Calculated properties

- pre-reactive complex for the protonolysis reaction Ta(CH3)(NH2)2Cl2 + NH3 → Ta(NH2)3Cl2 + CH4 in the gas phase, singlet: r2SCAN-D4//ωB97X-D3(BJ) (remark: not checked against measurements) enthalpy at 298 K relative to the separated reactants -80.7 kJ/mol
- pre-reactive complex for the oxidative addition reaction IrCl3 + CH3CH2I → Ir(C2H5)Cl3I in the gas phase, triplet: PW6B95-D3(BJ)//ωB97X-D3(BJ) (remark: not checked against measurements; strong spin-orbit coupling is left out) enthalpy at 298 K relative to the separated reactants -109.6 kJ/mol
- reactant complex of the gas-phase abstraction Rh(MeCp)(chd) + NH2 → Rh(cyclo[CH2CHCHCHCHCH])(MeCp) + NH3, doublet; chd: 1,3-cyclohexadiene: ωB97M-V//ωB97X-D3(BJ) (remark: not checked against measurements) enthalpy at 298 K relative to the separated reactants -89.2 kJ/mol
- pre-reactive complex for the protonolysis reaction WO2Cl2 + H2O2 → WO2(OOH)Cl + HCl in the gas phase, singlet: ωB97M-V//ωB97X-D3(BJ) (remark: not checked against measurements) enthalpy at 298 K relative to the separated reactants -45.2 kJ/mol
- pre-reactive complex for the protonolysis reaction WCl4F + HF → WCl3F2 + HCl in the gas phase, doublet: r2SCAN-D4//ωB97X-D3(BJ) (remark: not checked against measurements; strong spin-orbit coupling is left out) enthalpy at 298 K relative to the separated reactants -31.5 kJ/mol
- reactant complex of the gas-phase protolysis Ti(CH3CH(CH3)O)4 + HI → Ti(CH3CH(CH3)O)3I + CH3CH(CH3)OH, singlet: PW6B95-D3(BJ)//ωB97X-D3(BJ) (remark: not checked against measurements) enthalpy at 298 K relative to the separated reactants -31.4 kJ/mol
- reactant complex of the gas-phase abstraction Rh(MeCp)(chd) + H → Rh(cyclo[CH2CHCHCHCHCH])(MeCp) + H2, doublet; chd: 1,3-cyclohexadiene: PBE0-D3(BJ)//ωB97X-D3(BJ) (remark: not checked against measurements) enthalpy at 298 K relative to the separated reactants -106.6 kJ/mol
- the reactant complex of the gas-phase ligand exchange ScH2Br + AlH3 → ScH3 + AlH2Br, singlet: PBE0-D3(BJ)//ωB97X-D3(BJ) (remark: not checked against measurements) enthalpy at 298 K relative to the separated reactants -192.4 kJ/mol